Simulation summary

With rev-vdW-DF2//r2SCAN+rVV10, we obtain for the etch step (*Si)(*SiH)Si(OH)2 + HF(g) → (*SiH)SiF(OH)2 + *SiH (HF breaking the Si-Si back bond; once the site has reacted with 1 H2O) on H-terminated Si(110) (one H per surface Si atom) (computational cell spanning 1.25 nm² in the surface plane) (remark: r2SCAN+rVV10 missed its lab check on barriers) an activation energy Ea with respect to the adsorbed reactant state of 1.51 eV, an E(TS) − E(separated reactants) of 0.97 eV and a ΔE‡_rev of 2.86 eV.